First-principles data

transition-state theory on ωB97M-V//r2SCAN+rVV10 run on dried amorphous SiO2 with 1.4 × 10¹⁴ free OH/cm² and strained, exposed surface Si, reaction AsH3 → AsH2* + H* (opening one of the surface's Si-O bonds), at a gas pressure of 10 Pa, in a 1.45 nm² simulation cell (remark: r2SCAN+rVV10 missed its lab check on sticking probabilities; one patch of a glass that a learned potential made; the product can fall back, so it assumes a further step that takes 1 s; the slab has a lower form; with estimated vibrations) finished: log10(r_net / s⁻¹) per site at 150 °C, competing reactions neglected = -11.8, log10(r_net / s⁻¹) per site at 250 °C, competing reactions neglected = -9.4, log10(r_net / s⁻¹) per site at 350 °C, competing reactions neglected = -7.8, log10(r_net / s⁻¹) per site at 450 °C, competing reactions neglected = -7.3
transition-state theory on optB88-vdW//r2SCAN+rVV10 run on amorphous Si3N4 film surface with NH2 and NH site densities of 4.3 and 4.3 nm⁻², respectively, reaction N-H* + MoO2Br2 → N-MoO2Br* + HBr at a full inhibitor layer of acetylacetone (enol) (bound by Hacac + NH2* → C5H7O2* + NH3; 3.4 per nm²), at a gas pressure of 10 Pa, in a 1.16 nm² simulation cell (remark: not checked against measurements; a higher saddle may lie on the way; an unconfirmed saddle; its edge-sharing tetrahedra may be unusually reactive; one patch of a glass that a learned potential made; other bonds change too; the separated products may be too high; the slab has a lower form; with estimated vibrations) finished: log10(r_net / s⁻¹) per site at 250 °C, competing reactions neglected = -13.9, log10(r_net / s⁻¹) per site at 400 °C, competing reactions neglected = -10.9, log10(r_net / s⁻¹) per site at 550 °C, competing reactions neglected = -8.9